Task: estimate the HSE06+D3(BJ) result for CuAgBiF8 (space group Cm).
Answer: net magnetic moment 0.09 μB/atom